A complex of phosphorus on the silicon site and titanium on the silicon site in beta-trisilicon tetranitride (most stable configuration of each charge state) was studied in r2SCAN meta-GGA (remark: the supercell may bias an open shell's anisotropy; not checked against measurements), where its slope of the defect formation energy versus biaxial strain in the (001) plane (tensile positive) for charge state 0 equals -64 meV/%, its strain derivative of the defect formation energy for uniaxial stress along [100] (tensile strain positive), charge state 0, minimum over defect orientations equals -59 meV/% and its dE_f/dε for uniaxial stress ∥ [100] (ε > 0 in tension, q = 0, max. over orientations) equals 16 meV/%.

A complex of gallium on the silicon site and a hydrogen interstitial in alpha-quartz silicon(IV) oxide (most stable configuration of each charge state) was studied in DD-r2SCAN (remark: the supercell may bias an open shell's anisotropy; not checked against measurements), where its strain derivative of the defect formation energy, dE_f/dε, for biaxial tension in the (001) plane, q = +1, EF at the VBM equals -37 meV/%, its dE_f/dε for uniaxial stress ∥ [100] (ε > 0 in tension, q = +1, EF = E_VBM, min. over orientations) equals -35 meV/% and its max ∂E_form/∂ε for [100] uniaxial stress, tension positive, maximum taken over orientations, charge state q = +1, εF = VBM equals 3 meV/%.